Compound & Symmetry & Method & D(E) averaged from about 0.4 eV below to about 0.4 eV above E$_F$ [states/eV per atom] \\
\hline
monoclinic gold gallium telluride Au$_2$GaTe$_3$ & Cc & r2SCAN & 0.381 \\